Computed values

Formula, Symmetry, Theory, E_f [eV/atom]
Ni2Pt7, I4/mmm, r2SCAN, -0.1